DFT results

Crystal & Symmetry & Case & Method & Isotropic ¹⁷O hyperfine constant A$_{iso}$ [MHz] & Electron–nuclear dipolar coupling constant T for ¹⁷O (A∥ = A$_{iso}$ + 2T) [MHz] & C$_{Q}$(¹⁷O) [MHz] & η$_{EFG}$ & net spin within the atom's Voronoi cell [electrons] & p contribution to the site's PAW-sphere spin magnetisation [electrons] \\
\hline
quartz (SiO$_{2}$) & P3$_{2}$21, no. 154 & iron atom occupying a silicon lattice site (Fe$_{\mathrm{Si}}$), charge -2, spin 2, about C2 symmetry, nucleus: O with 2 Si at 1.61 to 1.65 Å, 4.35 Å from the atom with the most spin, mean of 2 alike & HSE06 & -0.40 & -0.18 & -4.89 & 0.32 & 0.002 & 0.001 \\